DFT results

Formula & Space group & System & Functional & Remark & Principal component of A(¹⁷O) with the smallest absolute value [MHz] & ¹⁷O principal hyperfine coupling constant (middle by magnitude) [MHz] & Principal component of A(¹⁷O) with the largest absolute value [MHz] & Core-polarisation term of the isotropic ¹⁷O HFCC [MHz] \\
\hline
baddeleyite-type HfO2 & - & Nb on the Hf site adjacent to Si on the Hf site, charge -2, spin 1/2, about C1 symmetry, nucleus: O with 3 Hf at 2.07 to 2.15 Å, 6.22 Å from the atom with the most spin & hybrid DFT (HSE06) & may be spin-contaminated & 23.5 & 23.6 & 35.3 & -2.59 \\
theta-Al2O3 & - & Hf on the Al site adjacent to Si on the Al site, charge -1, spin 1/2, on the Al site with 4 O at a mean 1.77 Å and the Al site with 6 O at a mean 1.93 Å, about Cs symmetry, nucleus: O with 4 Al at 1.81 to 1.99 Å, 4.21 Å from the atom with the most spin, mean of 2 alike & hybrid DFT (HSE06) & - & -18.4 & -18.5 & -24.1 & 0.98 \\
monoclinic ZrO2 & P2_1/c & Au on the Zr site, charge +2, spin 1/2, about C1 symmetry, nucleus: O with 1 Au at 2.04 Å and 3 Zr at 2.19 to 2.42 Å, 2.71 Å from the atom with the most spin & hybrid DFT (HSE06) & - & 0.13 & 0.60 & -13.0 & 3.61 \\
ordered Hf0.5Zr0.5O2 & Pc & W on the Hf site adjacent to a Zr-site vacancy, polar orthorhombic phase, Hf and Zr in alternate (001) planes, charge -3, spin 1/2, about C1 symmetry, nucleus: O with 1 W at 1.77 Å and 1 Zr at 2.20 Å, 1.77 Å from the atom with the most spin & hybrid DFT (HSE06) & - & 2.97 & -4.15 & 8.15 & -4.71 \\
cubic Y2O3 & Ia-3 & Ge on Y's site next to N on O's site, charge -1, spin 1/2, on the Y site with 6 O at a mean 2.28 Å, about C1 symmetry, nucleus: O with 3 Y at 2.15 to 2.21 Å, 2.84 Å from the atom with the most spin & hybrid DFT (HSE06) & this charge is never the stable one & -8.29 & -8.38 & -15.2 & 1.52 \\
hafnon (HfSiO4) & - & Ni on the Hf site, charge -1, spin 3/2, about Cs symmetry, nucleus: O with 1 Si at 1.62 Å and 1 Hf at 2.09 Å, 2.35 Å from the atom with the most spin & hybrid DFT (HSE06) & - & -5.92 & -6.21 & -25.1 & 4.82 \\
MgO & Fm-3m & Nb on Mg's site, charge +1, spin 1, about D4h symmetry, nucleus: O with 6 Mg at 2.08 to 2.11 Å, 4.7 Å from the atom with the most spin, mean of 8 alike & hybrid DFT (HSE06) & - & -0.26 & -0.27 & -0.72 & 0.04 \\